Crystal & Space group & Case & Functional & Remark & Result \\
\hline
ScCuSi & Pnma, no. 62 & structure optimized with r2SCAN, axes chosen so that c > a > b & r²SCAN + Boltzmann transport with a constant mean free path & this method missed its lab check; the bands' parts of the mean Hall coefficient nearly cancel, so unequal scattering could change even its sign & apparent charge-carrier density from the modulus of the mean Hall constant at 295 K 1.17 ×10²² cm⁻³; Hall mobility per nm of mean free path at 295 K 1.56 cm2/V·s \\
HfO2 & Pca21 & vacancy of Hf next to a vacancy of O, charge -3, spin 1/2, on the O site with 3 Hf at a mean 2.10 Å, about C1 symmetry, nucleus: Hf with 6 O at 2.02 to 2.24 Å, with the most spin & PBEsol on HSE06 geometries & hardly checked against measurements for such a metal; the electron may be partly the host's own; the orbital term is left out, and may be large; the isotropic part lacks core polarization & isotropic component of the ¹⁷⁷Hf hyperfine tensor 235 MHz; ¹⁷⁷Hf anisotropic hyperfine parameter b (A∥ = a + 2b) 10.7 MHz \\
dimer-reconstructed Si(100)-(2×1) surface with each dimer atom capped by one H & - & etch step (*Si)2(*SiH)SiF + HF(g) → (*Si)(*SiH)SiF2 + *SiH (HF breaking the Si-Si back bond), 1.18 nm² supercell & RPBE//r²SCAN+rVV10 & not checked against measurements & adsorption energy of the unreacted molecule (negative = exothermic) -0.07 eV; ΔE_rxn (separated reactants → product) -0.33 eV \\
reaction 3 MoO2Cl2(g) + 4 H2(g) → Mo(s) + 2 MoOCl3(g) + 4 H2O(g) & - & - & ωB97M-V with measured sublimation enthalpies & this method missed its lab check & reaction enthalpy ΔH at T = 298 K -1.81 eV \\